Calculated properties

According to r²SCAN on HSE06 geometries, the lithium-nitrogen pair (Li_{Ga}–N_{O}) in β-gallia (C2/m) (charge +1, spin 1, on the Ga site with 4 O at a mean 1.84 Å and the O site with 3 Ga at a mean 1.91 Å, about C1 symmetry, nucleus: Ga with 5 O at 1.92 to 2.04 Å and 1 N at 2.20 Å, 2.2 Å from the atom with the most spin) has a net spin within the atom's Voronoi cell of 0.034 electrons.

According to PBEsol, carborundum (F-43m) (uniaxial tension along [100] superimposed on a constant hydrostatic pressure of 8 GPa, other stress components relaxed, stress and strain relative to the hydrostatic state) has a true stress at 1% elongation of 3.33 GPa, a true stress at 2.5% elongation of 8.53 GPa, a true stress at 5% elongation of 17.7 GPa, a true stress at 7.5% elongation of 27.3 GPa, a true stress at 10% elongation of 37.2 GPa and a true stress at 12.5% elongation of 47.1 GPa.

At the r²SCAN-D4//ωB97X-D3(BJ) level, the gas-phase oxidative addition Ru(CH3)Cp(CO) + CH3CH2I → Ru(C2H5)(CH3)CpI(CO) (remark: the same calculation in ωB97M-V missed its lab check on transition metals' reaction enthalpies) shows a 298 K reaction enthalpy of -108.5 kJ mol⁻¹.

At the r²SCAN level, Li in solid solution in molybdenum monocarbide (P-6m2) (rich limits from the elemental reference phases or the onset of spontaneous vacancy formation, neglecting secondary compound phases) (remark: not checked against measurements) shows an activation energy for interstitial diffusion at equilibrium under Mo-rich conditions, referenced to the most stable site of 3.96 eV and an activation energy for interstitial diffusion at equilibrium under C-rich conditions, referenced to the most stable site of 3.96 eV.

At the r²SCAN+rVV10//rev-vdW-DF2 level, the reaction Ru(acac)2(CO)2* + H* → Ru(acac)(CO)2* + Hacac* on Al/Ru-terminated RuAl(110) (Hacac: acetylacetone (enol), acac: acetylacetonate) (remark: this method puts whole depositions too far uphill; the slab's lower magnetic state isn't used) shows a Δ_rE for separately adsorbed species of -0.47 eV.

At the G0W0@ωB97X-D3(BJ)//ωB97X-D3(BJ) level, gaseous Si(NEt2) (name: (diethylamido)silicon) (remark: not checked against measurements) shows a binding energy of occupied level 1 counted down from the HOMO, degenerate levels counted once of 6.6 eV, a binding energy of occupied level 2 counted down from the HOMO, degenerate levels counted once of 9.4 eV, a binding energy of occupied level 3 counted down from the HOMO, degenerate levels counted once of 9.9 eV, a binding energy of occupied level 4 counted down from the HOMO, degenerate levels counted once of 10.6 eV, a binding energy of occupied level 5 counted down from the HOMO, degenerate levels counted once of 12.6 eV and a binding energy of occupied level 6 counted down from the HOMO, degenerate levels counted once of 12.6 eV.

At the LC-ωPBE-D3(BJ)/SMD//B3LYP-D4 level, aqueous cleavage of the Si-H bond of Si(OH)-H at an edge of a ten-atom, H-capped silicon cage mimicking a (100) face, by NH₂O⁻ (associative pathway, 3 additional explicit waters, etchant concentration 1 mol/L) (remark: this method missed its lab check) shows a G(reactant complex) − G(separated reactants) at 25 °C of -16.0 kJ mol⁻¹, a G(TS1) − G(separated reactants) for Si–O bond formation with H transfer at 25 °C of 21.8 kJ mol⁻¹, a ΔG(INT) vs. separated reactants (adduct, 25 °C) of -4.9 kJ mol⁻¹, a TS2 free energy referenced to the infinitely separated reactants (Si–H bond rupture and 2-fold H transfer, 25 °C) of 36.4 kJ mol⁻¹ and a Gibbs energy ΔG of the post-reactive complex relative to the reactants at infinite separation (25 °C) of -87.8 kJ mol⁻¹.

At the r²SCAN ΔSCF on r²SCAN+rVV10 geometries level, a Si atom (in a molecule with no bond to the surface; bonded to 2 N and 2 C) of intact adsorbed SiMe2(NMe2)2 on Ru(0001), with a full layer of H in fcc hollows (coverage 0.99 per nm²) (remark: not checked against measurements; at best metastable, as a reacted form is lower; the hole is probably overscreened in this small cell) shows a core-level Si 2p3/2 binding-energy shift (relative to Si bonded to 2 N and 2 C in gaseous SiMe2(NMe2)2, after adding the adsorbate-free surface's work function) of -0.25 eV and a final-state (screening) part of the Si 2p3/2 shift (relative to Si bonded to 2 N and 2 C in gaseous SiMe2(NMe2)2, after adding the adsorbate-free surface's work function) of -1.40 eV.

At the HSE06 level, a substitutional technetium impurity at the silicon site in quartz (silicon dioxide) (P3₂21) (N↑ − N↓ equivalent to 2 μB at q = +1 and 1 μB at q = 0) (remark: the spin is unsure; such energies were too low in their lab check) shows a vertical emission energy for radiative electron capture at charge state +1 of 3.19 eV, a vertical electron photoionization energy of the defect in charge state 0 of 5.58 eV, a vertical optical emission energy, defect to valence band, charge 0 before capture of 2.24 eV and a vertical photoionisation energy for hole release from charge state +1 of 4.63 eV.

According to B3LYP-D4/C-PCM, the fifth transition state in the aqueous cleavage of the Si-O bond of Si(NH2)2(OH)-OSiH3 (a cluster model of silicon oxynitride) by H3PO4 with H3O⁺ (3 further explicit waters, etchant at 1 mol/L, its parts already together, associative path; at this point: Si-O forms) has an interatomic distance r(Si-O) for the bond to the departing group of 1.665 angstrom, a magnitude of the unstable-mode frequency of 89 cm^-1, an interatomic distance r(Si-O) for the developing bond of 2.769 angstrom and an angle between the forming bond and the leaving-group bond of 172 deg.

At the rev-vdW-DF2//r²SCAN+rVV10 level, the reaction O-Hf(NEtMe)3* + O → O-HfO(NEtMe)2* + NEtMe (ligand's substitution by a radical; following O-H* + Hf(NEtMe)4 → O-Hf(NEtMe)3* + HNEtMe; the grafted Hf is bonded to two O of the surface) on m-HfO₂(-111) surface with mixed hydroxylation, 2.3 bridging and 2.3 terminal OH per nm² (A = 1.31 nm² per surface cell) (remark: not checked against measurements; an electron probably moves on adsorption; its electronic state is in doubt; the surface has already gained unpaired spins) shows an adsorption energy before reaction (negative if bound) of -2.06 eV.

According to r²SCAN, the silicon-silicon pair (Si_{Y}–Si_{Y}) in C-type yttrium(III) oxide (charge +2, C1 symmetry, local vibrational mode: the 3rd highest of 8) has a squared amplitude of the normalised mass-weighted eigenvector on one O atom at a distance of 1.68 Å from the defect Si of 0.49, a fractional contribution to the mode's kinetic energy from the defect's other silicon atom of 0.25, a squared amplitude of the normalised mass-weighted eigenvector on one O atom at a distance of 1.69 Å from the defect Si of 0.12, a fraction of the mode's kinetic energy on one of the two Si atoms of the defect of 0.06 and a tilt of the oscillation direction away from ⟨111⟩ for the other Si atom of the defect complex of 15 deg.

According to ωB97M-V/SMD//B3LYP-D4, hydrolytic cleavage of the silicon–oxygen bond of the SiGe model compound SiH₂(GeH₃)-OH by H₃O⁺ in aqueous acid (associative pathway, 3 additional explicit waters, etchant concentration 1 mol/L) (remark: this method missed its lab check; probably too high, as the hydronium must stay beside the bond) has a largest free energy barrier at 25 °C measured from the reactants or any preceding minimum of 48.1 kJ mol⁻¹, a common logarithm of the transition-state theory (TST) rate per bond per second in 1 molar etchant at 25 °C of 4.4 and a log10 of the bimolecular Eyring rate constant per bond (L mol⁻¹ s⁻¹, 25 °C, dilute limit) of 4.4.

According to r²SCAN+rVV10//rev-vdW-DF2, the reaction 3 Ni(tmeda)Cl2(g) + 7 AlI3(g) → Ni3Al(s) + 6 AlClI2(g) + 3 tmeda(g) + 9/2 I2(g) (tmeda: tetramethylethylenediamine) (remark: this method missed its lab check, putting depositions too far uphill) has an electronic energy change of the reaction, ΔE of 5.33 eV, a Δ_rG at 200 °C, p_i = 1 bar for every gas of 2.08 eV, a Δ_rG at 300 °C, p_i = 1 bar for every gas of 1.49 eV and a Δ_rG at 400 °C, p_i = 1 bar for every gas of 0.89 eV.

According to PBEsol on HSE06 geometries, the sodium-scandium pair (Na_{Sr}–Sc_{Ti}) in tetragonal strontium titanium oxide (I4/mcm) (charge -1, spin 1/2, about C1 symmetry, nucleus: Sr with 12 O at 2.63 to 2.88 Å, 2.87 Å from the atom with the most spin) (remark: this charge is never the stable one; some of the distortion may be the host's own; the isotropic part lacks core polarization) has an isotropic HFC of ⁸⁷Sr of 2.05 MHz and an axial hyperfine constant b(⁸⁷Sr) (with A∥ = a + 2b) of -0.08 MHz.

According to r²SCAN, the carbon-carbon pair (C_{As}–C_{As}) in zinc-blende boron monoarsenide (charge 0, Cs symmetry, local vibrational mode: the 6th highest of 12 found about its light atoms, in a phonon gap) (remark: the structure may be metastable in r2SCAN; further local modes may be missing) has a fractional contribution to the mode kinetic energy from a B neighbour 1.59 Å away from the C of the defect of 0.43, an E_kin(atom)/E_kin(mode) for the defect C closer to its nearest B of 0.15, a fractional contribution to the mode kinetic energy from a B neighbour 1.81 Å away from the C of the defect of 0.10, a squared amplitude of the normalised mass-weighted eigenvector on a B atom 1.73 Å from the defect C, larger of 2 such values of 0.07, a kinetic energy fraction of the mode localized on the smaller contributor of the 2 B neighbors at 1.73 Å from the defect C of 0.07 and a fractional contribution to the mode kinetic energy from a B neighbour 1.63 Å away from the C of the defect of 0.07.